hybrid DFT (HSE06) run on CeNaSe₄ (space group No. 125) finished: theoretical electronic band gap = 1.41 eV
r²SCAN+rVV10 run on BiKCs₂ (space group No. 194) finished: theoretical electronic band gap = 0.31 eV
hybrid DFT (HSE06) run on PdSe (palladium monoselenide) (space group No. 84) finished: theoretical electronic band gap = 0.28 eV; vs experimental value: band gap = 0.2 eV (thermal gap)
DFT (r2SCAN) run on MoKCsO₄ (space group No. 11) finished: theoretical electronic band gap = 5.06 eV